r²SCAN+rVV10 run on Ge(100)-(2×1) with H-Ge-Ge-H surface dimers, reaction Ge-H* + ZrCl4 → Ge-Cl* + ZrHCl3 (ligand's swap with surface hydrogen), in-plane supercell area 1.28 nm² finished: R(Ge-Cl) in the transition-state geometry, new bond = 2.41 Å, R(Zr-H) in the transition-state geometry, new bond = 1.90 Å, TS bond length of the Ge–H bond that is cleaved = 2.11 Å, TS bond length of the Zr–Cl bond that is cleaved = 2.60 Å, lower bound on the size of the imaginary frequency along the reaction coordinate at the TS = 57 cm^-1